Calculated properties

## TaCo2B2 (I4/mmm), -2.25% biaxial strain in the (110) plane, other dimensions held
revTPSS results
DOS near E_F (about ±0.2 eV): 0.500 states/eV per atom